First-principles data

HSE06 gives monoclinic CdGeO₃ [C2/c, #15] a calculated electronic band gap of 3.31 eV.

HSE06 predicts that Li2BeSiS4 [I-4] has a calculated electronic band gap of 4.23 eV.

PBE+D3 predicts that rhombohedral ordered SbBr₁.₅Cl₁.₅ [R3, #146] has a calculated electronic band gap of 2.18 eV.

HSE06 gives orthorhombic CsNbO₃ [Pbcm, #57] a calculated electronic band gap of 5.62 eV.

HSE06 gives tetragonal RbTlS₂ [I4/mcm, #140] a calculated electronic band gap of 2.37 eV.

DD-r2SCANH with spin-orbit coupling predicts that rhombohedral Ca₂ScNbO₆ [R3, #146] has a calculated electronic band gap of 6.05 eV.

HSE06 predicts that cubic TlAuTe [P2₁3, #198] has a calculated electronic band gap of 1.11 eV.

PBE0 gives rhombohedral MgGa₂N₂ [R-3m, #166] a calculated electronic band gap of 3.08 eV.